According to r2SCAN+rVV10, GaMe3 adsorbed on a free monolayer of WS2 (coverage 0.72 × 10¹⁴ cm⁻², molecular state) (remark: not checked against measurements) has an adsorption energy (negative if bound) of -0.49 eV.
According to r2SCAN+rVV10, pyridine adsorbed on bare Si0.5Ge0.5(100), with buckled dimers (p(2×2)) (coverage 0.82 × 10¹⁴ cm⁻², molecular state) (remark: this method missed its lab check; one random arrangement of the alloy) has an adsorption energy (negative if bound) of -1.95 eV.
At the ωB97M-V//ωB97X-D3(BJ) level, gaseous TiCl2(NHMe) (name: dichloro(methylamido)titanium) (remark: not checked against measurements) shows an adiabatic ionization energy of 7.97 eV.
At the r2SCAN+rVV10 on rescaled rev-vdW-DF2 geometries level, As incorporated at one Si lattice site in the surface plane of NiSi(111) with mixed Ni–Si termination (axes chosen so that b < a < c) (remark: the same calculation in rev-vdW-DF2 missed its lab check on pure metals) shows a substitution energy (As taken from gaseous AsH3 minus 3/2 H2, Si returned to solid Si) of -1.26 eV and a segregation energy (from the like site 4.9 Å deep, negative if this site is favored) of -1.30 eV.
According to DFT (r2SCAN), Sc-doped layered hexagonal AlN (20.8% of cation sites, layers held flat) (fully relaxed, single Al$_{38}$Sc$_{10}$N$_{48}$ SQS) has a lattice constant a of 3.379 Å and a lattice constant c of 4.242 Å.
According to PBE0-D3(BJ), the gas-phase reaction Ta(NEt)(OH)3 → Ta(NEt)(OH)2 + OH (remark: not checked against measurements) has a bond dissociation enthalpy at 298 K of 510.1 kJ/mol and a reaction entropy at 298 K and 1 bar of 171 J/(mol K).
According to PBE0-D3(BJ), the gas-phase reaction ScCp2(iBu) → ScCp2 + iBu (remark: not checked against measurements) has a bond dissociation enthalpy at 298 K of 239.3 kJ/mol and a reaction entropy at 298 K and 1 bar of 230 J/(mol K).
At the transition-state theory on PBEsol with r2SCAN+rVV10's prefactor level, a single Ru adatom on Cu(111) with Ge in a quarter of its top layer (remark: not checked against measurements; functionals disagree on its spin; the added element's arrangement is assumed) shows a rate per path of hopping in the easiest direction (25 °C) of 1.8e+06 s⁻¹, a rate per path of hopping in the easiest direction (100 °C) of 3.2e+07 s⁻¹, a rate per path of hopping in the easiest direction (250 °C) of 8.3e+08 s⁻¹ and a rate per path of hopping in the easiest direction (400 °C) of 5.1e+09 s⁻¹.
At the r2SCAN-D4/SMD//B3LYP-D4 level, Si–N bond cleavage in the silicon oxynitride cluster model Si(OSiH$_{3}$)$_{2}$(NH$_{2}$)-NHSiH$_{3}$ by HF in aqueous solution (3 extra explicit H2O, [etchant] = 1 M, second alternative to the lowest path found, associative) (remark: this method missed its lab check; ωB97M-V's Si-N barriers are far below those from measured etch rates) shows a Gibbs energy barrier at 25 °C (largest rise from the reactants or any minimum reached first) of 71.5 kJ/mol.
According to DFT (PBEsol), tetragonal Ba$_{5}$Sn$_{3}$ (I4/mcm) (geometry optimized at the r²SCAN level) has a mean Fermi velocity of 3.04 ×10⁵ m/s.
At the PBEsol on r2SCAN+rVV10 geometries level, a substrate-free ZrO$_{2}$ film 8 cation layers thick, cut parallel to the (100) plane of the tetragonal P42/nmc crystal (indexed with a = 3.6 Å, b = 3.6 Å, c = 5.2 Å, 3 × (O → NH) per 37 Å² on each surface) (remark: not checked against measurements; it may have no barrier to the lower form; sensitive to the arrangement of H; only metastable) shows a magnitude of the difference between its faces' vacuum levels of 0.09 eV.
According to rev-vdW-DF2, solid Ta(acac)(OMe)4 (molecular crystal, space group Pbca, 8 formula units per primitive cell) has a mean Ta-O bond length of 1.992 Å, a shortest intermolecular C-H contact of 2.63 Å, a shortest intermolecular H-H contact of 2.13 Å, a shortest intermolecular O-H contact of 2.53 Å and a shortest intermolecular Ta-C contact of 4.21 Å.
At the DFT (LDA) level, tetragonal (P42/nmc) ZrO2 with Bi on 18.8% of the cation sites and compensating vacancies on 4.69% of the O sites (stress-free, one quasi-random Zr26Bi6O61 cell) (remark: the same calculation in r2SCAN+rVV10 missed its lab check; a more distorted form of the stress-free polar phase is lower) shows an energy relative to the polar Pca21 phase of -43.3 meV per formula unit.
At the r2SCAN ΔSCF on HSE06 geometries level, an O atom (bonded to 2 Si at 1.67 to 1.68 Å and 1 Na at 2.56 Å; bonded to the added Na; 4.1 Å into the amorphous SiO2 from the interface) at interstitial Na (charge +1; 2.9 Å into the amorphous SiO2 from the interface) in a stack of SiO$_{2}$-on-Si$_{3}$N$_{4}$ structure (remark: atoms' shifts narrowly missed their lab check; one small model of the interface) shows a core-level O 1s binding-energy shift (relative to the mean line inside the amorphous SiO2 without the defect) of 1.09 eV.
According to r2SCAN-D4//ωB97X-D3(BJ), the gas-phase dissociation ZrMeCl3 → ZrCl3 + CH3 (remark: not checked against measurements) has a bond dissociation energy at 0 K of 2.85 eV.
At the r2SCAN with spin–orbit coupling + Boltzmann transport with a constant relaxation time level, tetragonal In$_{2}$NSr$_{4}$ (I4$_{1}$/amd) (geometry optimized at the r²SCAN level) (remark: the same calculation in r2SCAN missed its lab check on Hall coefficients for a constant mean free path; so anisotropic that a polycrystal's value can lie far from the mean) shows an ordinary weak-field Hall coefficient at 295 K (negative if electron-like) (field along a) of 20.6 ×10⁻¹⁰ m³/C, an ordinary weak-field Hall coefficient at 295 K (negative if electron-like) (field along c) of 5.96 ×10⁻¹⁰ m³/C and an ordinary weak-field Hall coefficient at 295 K (negative if electron-like) (averaged over directions) of 15.8 ×10⁻¹⁰ m³/C.
According to BEEF-vdW on rev-vdW-DF2 geometries, an ordered monolayer of the phosphonic acid C6H7O3P (R-PO(OH)2 → RPO3H* + H*, R = phenyl, H* on a surface anion) on α-Al$_{2}$O$_{3}$ (surface orientation (0001), no adsorbates) (1-molecule cell, 2.56 molecules/nm²) (remark: this kind of calculation missed its lab check; such changes were mostly too negative; protons moved, so the layer isn't quite the equation's product; includes a rearrangement of the surface) has a change in work function on coating (the step in the vacuum level, with no band bending) of -0.46 eV.
At the B3LYP-D4/C-PCM level, the first transition state in the aqueous cleavage of the Y-O bond of Y(OH)2(H2O)-OY(OH)2(H2O) (a cluster model of Y2O3) by H2O2 (keeping its O-O bond) (3 further explicit waters, etchant at 1 mol/L, a path on which the metal first binds the new group; at this point: Y-O forms) shows a Y-O distance (bond to the leaving group) of 2.311 Å, a magnitude of the imaginary frequency of 105 cm-1, a Y-O distance (forming bond) of 3.008 Å and an angle between the forming bond and the bond to the leaving group of 123 degrees.
At the DFT (r2SCAN) level, the $\mathrm{H_{i}}$ defect in tetragonal O$_{2}$Ru (P4$_{2}$/mnm) (1 bar H$_{2}$ atmosphere, in the absence of compound formation) (remark: not checked against measurements; run without spin, though r2SCAN would give the crystal moments) shows a log10 of the solubility in H atoms per host atom (400 °C) of -2.5 and a log10 of the solubility in H atoms per host atom (800 °C) of -2.9.
At the ωB97M-V//ωB97X-D3(BJ) level, WFCl⁻ formation by electron attachment to gas-phase WFCl$_{2}$ with loss of a neutral chlorine atom (remark: not checked against measurements; a ground state's spin is unsure) shows a thermochemical threshold energy at 0 K of 2.53 eV.
At the HISS level, the N_O defect in a-In-Zn-O (In/Zn = 1/5) (remark: a learned potential made the glass; not checked against measurements, and a related check on crystals missed; a single hole may be bound too weakly) shows a standard deviation over sites of the effective correlation energy U of 0.37 eV.
According to DFT (r2SCAN), an O atom (bonded to 2 In and 2 Zn; 3.50 Å from the defect) at interstitial H (charge -1; as a hydroxyl; nearest metals In at 2.3 Å, Zn at 2.4 Å, In at 2.6 Å, In at 2.7 Å and In at 3.4 Å) in amorphous 4:1:1 indium-gallium-zinc oxide (remark: not checked against measurements; a learned potential made the glass; it may ionize in a larger cell; metals trap two of the electrons, and in HSE06 such forms are almost never as stable as charge +1; includes a lasting rearrangement of the glass; without the cell's charged background, about 0.2 eV higher per unit of positive charge; with the core hole its sign may differ) has an initial-state O 1s binding-energy shift (relative to its element's mean in the defect-free film) of 0.27 eV and an initial-state O 1s binding-energy shift (relative to the same atom without the defect) of -0.23 eV.
At the r2SCAN+rVV10//rev-vdW-DF2 level, HF on F-precovered Ir(211) (12.8 F/nm²) (in-plane cell area 1.09 nm²) (remark: the same calculation in rev-vdW-DF2 missed its lab check on clean surfaces; the layer rearranges into a higher form than its reference, and a lower one may exist; an adsorbed state may be short-lived) shows an adsorption energy (negative if bound) of -0.63 eV.
At the LC-ωPBE + transition-state theory with a kT/h prefactor level, regular Si-O bond near the a-HfO$_{2}$/a-SiO$_{2}$ interface (1.3 Å into the amorphous SiO2 from interface 1, total charge 0, reaction: Si-O + a free H atom → Si• + H-O) (remark: one path at one site in one model; the bonds that change differ from those named; the path may cross electronic states; an end point may not be fully relaxed; more than one step, with one saddle converged; not checked against measurements) shows a log10 of the zero-point-corrected forward rate per second (at 125 °C) of -15.6 and a log10 of the zero-point-corrected forward rate per second (at 400 °C) of -3.7.
According to HSE06-D3(BJ) on r2SCAN+rVV10 geometries, a bilayer of α-In2Se3-type In2S3 (fourfold side up) on α-In2Se3-type In2S3 (fourfold side down) in AbBcA AbCcA stacking (registry given bottom first, anions in caps) (remark: not checked against measurements; sensitive to the layer spacing, which this method didn't relax) has an energy relative to AbBcA BcAaB stacking of 139.69 meV per unit cell.
At the optB88-vdW//rev-vdW-DF2 level, the surface reaction NH$_{3}$* + F* → NH$_{2}$* + HF* on the Si-terminated (111) surface of C54 TiSi$_{2}$ (remark: not checked against measurements) shows a reaction energy (each species adsorbed separately) of 0.90 eV.
At the RPBE//rev-vdW-DF2 level, the reaction MoO2(C2H4)Br* → MoO2Br* + C2H4* on Mo(110) (remark: this method puts whole depositions too far uphill) shows a reaction energy (each species adsorbed separately) of -0.34 eV.
According to hybrid DFT (HSE06), the $\mathrm{O_{C}}$ defect in 3C-CSi (F$\bar{4}$3m) (most stable geometry for each charge state) (remark: not checked against measurements) has a transition level above valence band (+2/+1) of 1.97 eV, a pressure coefficient of the transition level's height above the valence band (+2/+1) of 3 meV/GPa and a pressure coefficient of the transition level's depth below the conduction band (+2/+1) of -5 meV/GPa.
At the r2SCAN+rVV10 level, Li and Si co-doped wurtzite AlN (8.33% and 16.7% of cation sites, respectively) (fully relaxed, single Al$_{36}$Si$_{8}$Li$_{4}$N$_{48}$ SQS) shows a mean Born effective charge of N (perpendicular to c) of -2.51 e and a mean Born effective charge of N (along c) of -2.63 e.
At the LAK on r2SCAN geometries level, an In atom (bonded to 4 O; to 5 O without the defect; 2.71 Å from the defect) at an O vacancy (charge +2; the missing O was bonded to 3 In and 1 Zn; nearest metals Zn at 2.1 Å, In at 2.2 Å, In at 2.5 Å, In at 2.7 Å and Zn at 3.4 Å) in a-InZnO (In:Zn = 1:1) (remark: such values missed their lab check, which had only other elements; a learned potential made the glass) shows a quadrupole coupling C_Q of ¹¹⁵In of -290 MHz.
According to PBE0-D3(BJ)//ωB97X-D3(BJ), PdOF → PdO + F (gas phase) (remark: not checked against measurements) has a bond dissociation energy at 0 K of 3.76 eV.
According to HSE06 ΔSCF on r2SCAN geometries, the nearest metal to an H on metal at interstitial H (charge -1) in amorphous 2:2:1 indium-gallium-zinc oxide (remark: not checked against measurements; a learned potential made the glass; some sites include a lasting rearrangement of the glass; most sites probably have a lower form) has a scatter (1σ) of the core-level Ga 2p binding-energy shift (over 10 sites where that is Ga) of 0.27 eV and a scatter (1σ) of the core-level Zn 2p binding-energy shift (over 7 sites where that is Zn) of 0.40 eV.